rs-CaO (16-f.u. supercell, 8 Ca replaced with Sr), one quasirandom arrangement, vanishing stress tensor, sp. gr. P1, pseudocubic directions labeled so that a ≤ b ≤ c by PBEsol on r2SCAN+rVV10 geometries (remark: not checked against measurements) -> average strontium Born charge along a 2.46 e, mean Born charge of strontium in the b direction 2.48 e, site-averaged BEC of Sr along c 2.48 e, average calcium Born charge along a 2.36 e, mean Born charge of calcium in the b direction 2.35 e, site-averaged BEC of Ca along c 2.35 e
perovskite SrZrO3 with 1 Bi for Sr and 1 Li for Sr in 8 formula units, lowest arrangement found, stress-free, space group Pm, pseudocubic axes a ≤ b ≤ c by PBEsol on r2SCAN+rVV10 geometries (remark: not checked against measurements) -> average strontium Born charge along a 2.43 e, mean Born charge of strontium in the b direction 2.51 e, site-averaged BEC of Sr along c 2.56 e, average lithium Born charge along a 1.19 e, mean Born charge of lithium in the b direction 1.26 e, site-averaged BEC of Li along c 1.02 e
Sr<sub>5</sub>Ti<sub>4</sub>O<sub>13</sub>:Hf (Ruddlesden-Popper structure, 1 Hf in place of Ti per 2 f.u.), relaxed to zero stress, space group C2, axes of the undistorted Ruddlesden-Popper cell, a ≤ b by PBEsol on r2SCAN+rVV10 geometries (remark: not checked against measurements) -> average strontium Born charge along a 2.46 e, mean Born charge of strontium in the b direction 2.46 e, site-averaged BEC of Sr along c 2.67 e, average titanium Born charge along a 7.02 e, mean Born charge of titanium in the b direction 7.01 e, site-averaged BEC of Ti along c 6.26 e
RP Sr<sub>4</sub>Zr<sub>3</sub>O<sub>10</sub>, epitaxial (001) film at 0% misfit strain, P21/c symmetry, axes referred to the undistorted Ruddlesden-Popper cell, a ≤ b by PBEsol on r2SCAN+rVV10 geometries (remark: not checked against measurements; the Ruddlesden-Popper cell can't hold tilts that may lower it) -> average strontium Born charge along a 2.43 e, mean Born charge of strontium in the b direction 2.43 e, site-averaged BEC of Sr along c 2.58 e, average zirconium Born charge along a 5.88 e, mean Born charge of zirconium in the b direction 5.88 e, site-averaged BEC of Zr along c 5.51 e